DFT results

Crystal; Symmetry; Functional; Electron effective mass [mₑ]
rhombohedral Co4P4SeS3; R3; PBEsol; 1.82